Computed values

[HISS] Ba2FeNbO6 (Fm-3m) (remark: not the ground state): computed widest DOS gap near the Fermi level EF = 3.631 eV, computed gap between the highest occupied and lowest unoccupied levels = 3.631 eV, largest atomic spin magnetic moment = 4.284 μB
[LDA] MoS3SeW (#164), phosphorus on the sulfur site (site 2 of 3), 1 in 18 (remark: doubtful): computed widest DOS gap near the Fermi level EF = 0.314 eV